First-principles data

According to PBEsol + Boltzmann transport with a constant relaxation time, Y2Pd2In (space group P4/mbm) (r2SCAN structure) (remark: the same calculation in r2SCAN missed its lab check on Hall coefficients for a constant mean free path; a component's sign depends on the scattering that is assumed) has an ordinary weak-field Hall coefficient at 295 K (negative if electron-like) (field along a) of -0.313 ×10⁻¹⁰ m³/C, an ordinary weak-field Hall coefficient at 295 K (negative if electron-like) (field along c) of -3.06 ×10⁻¹⁰ m³/C and an ordinary weak-field Hall coefficient at 295 K (negative if electron-like) (averaged over directions) of -1.23 ×10⁻¹⁰ m³/C.
According to r²SCAN + Boltzmann transport with a constant mean free path, Sc2Ni (space group Fd-3m) (r2SCAN structure) (remark: this method missed its lab check; the bands' parts of the mean Hall coefficient nearly cancel, so unequal scattering could change even its sign) has an ordinary weak-field Hall coefficient at 295 K (negative if electron-like) of 1.71 ×10⁻¹⁰ m³/C.
According to r²SCAN + Boltzmann transport with a constant relaxation time, LuPt2B (space group P6222) (r2SCAN structure) (remark: this method missed its lab check on Hall coefficients for a constant mean free path; the mean Hall coefficient's sign depends on the scattering that is assumed) has an ordinary weak-field Hall coefficient at 295 K (negative if electron-like) (field along a) of -7.21 ×10⁻¹⁰ m³/C, an ordinary weak-field Hall coefficient at 295 K (negative if electron-like) (field along c) of 5.62 ×10⁻¹⁰ m³/C and an ordinary weak-field Hall coefficient at 295 K (negative if electron-like) (averaged over directions) of -2.93 ×10⁻¹⁰ m³/C.
According to HSE06 + Boltzmann transport with a constant mean free path, LuTl3 (space group Pm-3m) (r2SCAN structure) (remark: the same calculation in r2SCAN missed its lab check) has an ordinary weak-field Hall coefficient at 295 K (negative if electron-like) of -0.261 ×10⁻¹⁰ m³/C.